Simulation summary

Q: What does SevenNet-l3i5 (machine-learned potential) give for SrEuTi2O6 (Fm-3m) (remark: doubtful: the cell and its end members may not have kept one structure)?
A: The ΔH_mix relative to SrTiO3 (Pm-3m) and EuTiO3 (Pm-3m) is -2.847 meV per atom.